{"compound": "TiS2I2", "space_group": "P-1", "system": "isolated sheet, 2L", "method": "r2SCAN", "electron affinity [eV]": 5.0}
{"compound": "Ti5In3", "space_group": "Cmmm", "system": "neutral interstitial In, In-rich environment, 32 atoms per supercell", "method": "HSE06", "remark": "doubtful: it includes the strain energy of another functional's geometry", "defect formation energy [eV]": 3.5}
{"compound": "W3MoS3Se5", "space_group": "P3m1", "system": "P substituting for Se (site 1 of 5), 1 in 15", "method": "rev-vdW-DF2", "remark": "doubtful", "net spin moment of the cell [μB]": 0.185, "largest spin moment on one atom [μB]": 0.031}
{"compound": "Rh6Zn5B (001)", "space_group": "Immm", "system": "6.1-Å-thick slab", "method": "MACE-MPA-0 (machine-learned potential)", "surface energy [J/m²]": 1.5}
{"compound": "RbPS3", "space_group": "Immm", "system": "Sb at the P position, 1 in every 8 substituted", "method": "r2SCAN", "lattice constant a [Å]": 7.076, "lattice constant b [Å]": 8.640, "lattice constant c [Å]": 9.444, "mean distance from the doped site to its 4 nearest neighbours [Å]": 2.348, "change in volume per atom [%]": 1.901}
{"compound": "RuRhPtAl3 (010)", "space_group": "Amm2", "system": "8.3-Å-thick slab", "method": "HSEsol", "remark": "doubtful: it includes the strain energy of another functional's geometry", "surface energy [J/m²]": 2.4}
{"compound": "In4Ga3Sb7", "space_group": "R3", "system": "neutral vacancy on the Sb sublattice (site 1 of 3), 28-atom supercell, referenced to the pure elements", "method": "MS-PBEl", "remark": "doubtful: it includes the strain energy of another functional's geometry", "defect formation energy [eV]": 2.4}
{"compound": "PtPdNi6", "space_group": "P4/mmm", "system": "In at the Pd position, 1 in every 4 substituted", "method": "PBEsol+DMFT", "largest lasting moment of a d shell in the paramagnet [μB]": 0.392, "largest instantaneous moment of a d shell [μB]": 1.053}
{"compound": "Ta5Se2", "system": "neutral Ta vacancy (next to 14 Ta) in a sheet, 28-atom cell", "method": "r2SCAN", "density of states within about 0.4 eV of the Fermi level [states/eV per atom]": 0.670}
{"compound": "RuCoNi", "space_group": "I4mm", "system": "(110) surface, 10.8 Å film", "method": "LDA", "calculated band gap [eV]": 0.0}
{"compound": "TaNb3As2P2", "space_group": "C2", "system": "Se at the P position, 25% Se-doped", "method": "r2SCAN", "lattice constant a [Å]": 4.822, "lattice constant b [Å]": 11.64, "lattice constant c [Å]": 4.821, "mean distance from the doped site to its 6 nearest neighbours [Å]": 2.618, "change in volume per atom [%]": 1.302}
{"compound": "AlZn2SbO6", "space_group": "R3", "method": "PBEsol", "energy of formation [eV per atom]": -1.9}